{"formula": "Pt2SeSO8", "sg": "Amm2, #38", "xc": "SevenNet-0 (machine-learned potential)", "remark": "doubtful: it relaxed to a cell whose proportions differ from the given one's by over 8%", "excess enthalpy over a mechanical mixture of Cmcm PtSeO4 and Cmcm PtSO4 [meV per atom]": -1.688}
{"formula": "Pt4SeS3O16", "sg": "Imm2, #44", "xc": "r2SCAN+D3(BJ)", "remark": "doubtful: the cell and its end members may not have kept one structure", "excess enthalpy over a mechanical mixture of Cmcm PtSeO4 and Cmcm PtSO4 [meV per atom]": 2.170}